When the (010) facet of La2YScO6 [P2_1/c] (d_slab = 8.9 Å) is calculated with r²SCAN, the avg. NN distance rNN is 2.156 Å, the distance between the top and bottom atomic planes of the slab is 7.695 Å and the shortest interatomic distance is 1.983 Å.
We ran GGA-PBEsol on a (110)-oriented film of Zr3RuO (thickness: approx. 9 Å, indexing: ordered cell, substitution: Hf for outermost Zr) and found that its avg. NN distance rNN is 2.276 Å, its thickness between the outermost atoms is 8.195 Å and its nearest-neighbour separation between a substitutional atom and the host film is 2.069 Å.